DFT results

r²SCAN+rVV10 predicts that a (010)-oriented Al₅As₃S₃ surface in Cm has an IE (semilocal DFT) of 6.03 eV and a semi-local DFT electron affinity (EA) of 4.04 eV.
r2SCAN predicts that a (111)-oriented NbWB₂ surface in Amm2 (remark: on the WB side of (111), next to W) has an energy barrier for H₂ dissociation from the molecularly adsorbed state (r²SCAN) of 0.23 eV.
r2SCAN predicts that RbPrZnSe₃ in Cmcm has a cell volume per atom of 30.9 Å^3/atom.
r²SCAN+rVV10 gives brannerite-type MnV₂O₆ in C2/m an equilibrium crystal shape (ECS) elongation of 1.02, a flatness of the minimum-surface-energy crystal shape of 1.22, a dominant facet family's share of the equilibrium crystal shape (ECS) area of 27 %, a weighted surface energy of the Wulff shape of 0.877 J/m² and a formation energy of a 5 nm nanoparticle of -2.422 eV per atom.